formula, case, theory, remark, "Hf 4f7/2 BE (vs. E_vac of the adsorbate-free surface, one-point calibration to experiment) [eV]"
"HfO2(001) (monoclinic, clean surface)", "surface Hf atom (bonded to 6 O, and to C of the adsorbate; 1.2 Å below the adsorbate-free surface's top heavy atom) beside intact adsorbed CO, coverage 0.95 × 10¹⁴ cm⁻²", r2SCAN ΔSCF on r2SCAN+rVV10 geometries, "its lab check passed, but had no case like this; the surface is metastable, as it has a lower form; its calibration, in a metal, may not carry over; a bond of the surface opens; less sure for a transition metal in a compound", 21.86